TlInP₂ (P-4m2) | r2SCAN+rVV10 | magnetic moment per atom: 0.00 Bohr magnetons per atom
layered LiFeO₂ (R-3m) | r2SCAN+U | magnetic moment per atom: 0.00 Bohr magnetons per atom
Ba3Y2MoO9 (Immm) | r²SCAN | magnetic moment per atom: 0.00 Bohr magnetons per atom
LuScC (R-3m) | r²SCAN (remark: the magnetic order is undecided) | magnetic moment per atom: 0.03 Bohr magnetons per atom
chalcopyrite MgGeSb₂ | HSEsol | magnetic moment per atom: 0.00 Bohr magnetons per atom
CsSc₃Ta₂W₂O₁₆ (P2/c) | r²SCAN | magnetic moment per atom: 0.00 Bohr magnetons per atom
Th₁₃O₁₄Te₁₂ (P4/nmm) | r2SCAN+rVV10 | magnetic moment per atom: 0.00 Bohr magnetons per atom
NiHfF₇ (P2/c) | r2SCAN+rVV10 | magnetic moment per atom: 0.00 Bohr magnetons per atom
Ca₂Ni₉Zn₈ (R-3m) | r²SCAN | magnetic moment per atom: 0.00 Bohr magnetons per atom
Hf₂Ti₆WN₉ (R3m) | r²SCAN | magnetic moment per atom: 0.00 Bohr magnetons per atom
LiAgGa₂O₄ (Pc) | HSE | magnetic moment per atom: 0.00 Bohr magnetons per atom
La15Al16O48 (R32) | r²SCAN (remark: the magnetic order is undecided) | magnetic moment per atom: 0.03 Bohr magnetons per atom
ZrTi2N3 (P3112) | r²SCAN | magnetic moment per atom: 0.00 Bohr magnetons per atom
Sr₅GdMg₆O₁₂ (P2₁/m) | r²SCAN | magnetic moment per atom: 0.00 Bohr magnetons per atom
Mn₅Rh₄Au₄Sn (Cmmm) | r²SCAN | magnetic moment per atom: 0.00 Bohr magnetons per atom
BaY₂Hf₃Te₃ (I4/mmm) | r²SCAN | magnetic moment per atom: 0.00 Bohr magnetons per atom